formula, space group, case, theory, remark, result
SnGeSi4O12, C2, -, r2SCAN, -, cell volume per atom 13 Å³/atom
HfTe8W (100), "P422, No. 89", d_slab = 6.5 Å, PBEsol, -, density of electronic states g(E) within roughly 0.2 eV on either side of the Fermi level 0.734 states/eV per atom
Mo2WO9, Cmmm, -, r2SCAN, doubtful: the cell and its end members may not have kept one structure, ΔH_mix relative to WO3 (P6/mmm) and MoO3 (P6/mmm) 0.943 meV/atom
Pb2RuSnO6, I4/m, -, MACE-MPA-0 (machine-learned potential), -, cell volume per atom 13 Å³/atom